Simulation summary

In2 Se4 Zn1 (P-42m, #111), point defect Zn_In (q = 0), 28-atom cell, μi = μi(pure element) | hybrid DFT (HSE06) (remark: doubtful: it includes the strain energy of another functional's geometry) | formation enthalpy: 1.38 eV
Al4 La3 Si6 (P-3m1, #164), point defect V_Al (q = 0) (site 1 of 2), 52-atom cell, μi = μi(pure element) | r2SCAN-L (remark: doubtful: it includes the strain energy of another functional's geometry) | formation enthalpy: 1.14 eV
Te1 Ti1 (P4/nmm, #129), point defect V_Te (q = 0), supercell of 32 atoms, under titanium-rich conditions | r2SCAN+D3(BJ) | formation enthalpy: 1.33 eV
ordered Mg0.875Zn0.125O (P4/mmm, #123), point defect V_O (q = 0) (site 1 of 4), 32-atom cell, μi = μi(pure element) | hybrid DFT (HSE06) (remark: doubtful: it includes the strain energy of another functional's geometry) | formation enthalpy: 6.36 eV
Sc4SbS3 (P63/mmc), neutral Sc vacancy (next to 6 S), 48-atom cell, from the pure elements | r2SCAN+D3(BJ)-ATM | formation enthalpy: 1.36 eV
Pd1 Te2 Zr6 (P31m, #157), point defect V_Zr (q = 0) (12-fold site), 27-atom cell, μi = μi(pure element) | hybrid DFT (HSE06) (remark: doubtful: it includes the strain energy of another functional's geometry) | formation enthalpy: 2.31 eV
LiCdPSe4 (I-4), neutral Cd-on-Li antisite, 35-atom cell, from the pure elements | hybrid DFT (HSE06) (remark: doubtful: it includes the strain energy of another functional's geometry) | formation enthalpy: 2.69 eV
As3 Ca4 La2 O2 (I4/mmm, #139), point defect H_i (q = 0), 44-atom cell, μi = μi(pure element) | MACE-MPA-0 (machine-learned potential) | formation enthalpy: -0.53 eV
Cs1 La1 Te2 (R-3m, #166), point defect V_Te (q = 0), 28-atom cell, μi = μi(pure element) | DFT (PBEsol) | formation enthalpy: 3.77 eV
O6 Sc1 Sr2 Ti1 (C2/m, #12), point defect O_i (q = 0), 30-atom cell, μi = μi(pure element) | DFT (r2SCAN) | formation enthalpy: 0.42 eV
O12 Sr4 Ta1 Ti3 (Im-3m, #229), point defect V_O (q = 0) (next to 1 Ta and 1 Ti), 40-atom cell, μi = μi(pure element) | hybrid DFT (HSE06) (remark: doubtful: it includes the strain energy of another functional's geometry) | formation enthalpy: 6.43 eV
As3 In4 N1 (P21, #4), point defect V_In (q = 0) (site 2 of 4), 32-atom cell, μi = μi(pure element) | DFT (PBEsol) | formation enthalpy: 1.79 eV
Cd1 Mg2 O7 Zn4 (R3m, #160), point defect Mg_Zn (q = 0) (site 1 of 4), 42-atom cell, μi = μi(pure element) | MACE-MPA-0 (machine-learned potential) | formation enthalpy: -2.45 eV
Ag3 Hf2 Pd1 (P4mm, #99), point defect V_Hf (q = 0) (next to 9 Ag and 1 Pd), 24-atom cell, μi = μi(pure element) | hybrid DFT (HSE06) (remark: doubtful: it includes the strain energy of another functional's geometry) | formation enthalpy: 1.29 eV
Al6 Ga1 N8 Y1 (P-42m, #111), point defect Cu_i (q = 0), 32-atom cell, μi = μi(pure element) | r2SCAN+D3(BJ)-ATM (remark: doubtful: it includes the strain energy of another functional's geometry) | formation enthalpy: 5.91 eV
Al1 Mo2 N4 W1 (P3m1, #156), point defect V_Mo (q = 0) (site 1 of 2), 32-atom cell, μi = μi(pure element) | r2SCAN+SOC (remark: doubtful: it includes the strain energy of another functional's geometry) | formation enthalpy: 0.95 eV
YSc2AlC (P4/mmm), neutral Al interstitial, 30-atom cell, from the pure elements | BEEF-vdW (remark: doubtful: it includes the strain energy of another functional's geometry) | formation enthalpy: 1.04 eV
Fe3 Ta1 V2 (P4/mmm, #123), point defect v_Fe (q = 0) (4-fold site), 24-atom cell, μi = μi(pure element) | DFT (PBEsol) (remark: doubtful: the cells may be in different spin or electronic states, so their differences needn't come from the stated change) | formation enthalpy: 1.99 eV
Sc2Fe3Ir (R-3m), neutral Sc-on-Fe antisite, 24-atom cell, from the pure elements | DFT (PBEsol) | formation enthalpy: 0.97 eV
ordered Cd0.5Hg0.5S0.25Se0.75 (P3m1, #156), point defect V_S (q = 0), 32-atom cell, μi = μi(pure element) | DFT (r2SCAN) | formation enthalpy: 1.60 eV
B4 Mo1 Ti1 (P6/mmm, #191), point defect V_B (q = 0), 24-atom cell, μi = μi(pure element) | r2SCAN+SOC | formation enthalpy: 0.65 eV
Pt1 S6 Sn1 Ti1 (Cm, #8), point defect V_S (q = 0) (next to 2 Pt and 1 Ti), 27-atom cell, μi = μi(pure element) | r2SCAN+rVV10 | formation enthalpy: 1.98 eV
Ag2 B1 Pd6 (Fm-3m, #225), point defect V_B (q = 0), 36-atom cell, μi = μi(pure element) | AM05 (remark: doubtful: it includes the strain energy of another functional's geometry) | formation enthalpy: 1.81 eV
Al1 Mo5 Pt1 Ru1 (Pmm2, #25), point defect H_i (q = 0), 32-atom cell, μi = μi(pure element) | DFT (PBEsol) | formation enthalpy: 0.39 eV
In2 Pt5 Rh1 (Pbam, #55), point defect Pt_Rh (q = 0), 32-atom cell, μi = μi(pure element) | DFT (PBEsol) | formation enthalpy: -0.28 eV
Cd1 S1 (R3m, #160), point defect V_S (q = 0) (site 4 of 4), supercell of 32 atoms, under cadmium-rich conditions | DFT-LDA | formation enthalpy: 1.75 eV
Bi2 Pb1 S4 (R-3m, #166), point defect V_Bi (q = 0), 28-atom cell, μi = μi(pure element) | r2SCAN+rVV10 | formation enthalpy: 4.08 eV
Si4 Sn3 (C2/m, #12), point defect Sn_i (q = 0), supercell of 42 atoms, under silicon-rich conditions | DFT-LDA (remark: doubtful: it includes the strain energy of another functional's geometry) | formation enthalpy: 2.35 eV
ordered Hf0.5Zr0.5S1.5Te0.5 (P2/m, #10), point defect V_Hf (q = 0) (12-fold site), 24-atom cell, μi = μi(pure element) | PET-OMat-S+D3(BJ) (machine-learned potential) | formation enthalpy: 5.31 eV
Ge1 O6 Si1 Sn1 (P312, #149), point defect Li_i (q = 0), 27-atom cell, μi = μi(pure element) | MACE-MPA-0+D3(BJ) (machine-learned potential) | formation enthalpy: -1.10 eV
B1 Ga1 N1 P1 (Pmc21, #26), point defect V_P (q = 0), 32-atom cell, μi = μi(pure element) | hybrid DFT (HSE06) (remark: doubtful: it includes the strain energy of another functional's geometry) | formation enthalpy: 3.44 eV
YAu8Al4 (C2/m), neutral C interstitial, 26-atom cell, from the pure elements | hybrid DFT (HSE06) (remark: doubtful: it includes the strain energy of another functional's geometry) | formation enthalpy: 3.20 eV